According to HSEsol, the In2NiCa(001) surface (Cmcm) (11.3 Å slab) has a workfunction of 4.15 eV.

According to GGA-PBEsol, the (10-10) surface of Ca2Pd3Sb (P63/mmc) (9.7 Å film) has a workfunction of 3.01 eV.